- B2S3 (Cmc21), +1% uniaxial strain along [100]: r2SCAN meta-GGA longest distance from B to its first shell of neighbours 1.985 Å, mean transverse strain -0.145 %
- SrBiBS4 (#12), under biaxial strain of -1.2% in the (100) plane: r2SCAN meta-GGA longest distance from B to its first shell of neighbours 1.796 Å, strain normal to the (100) plane 0.937 %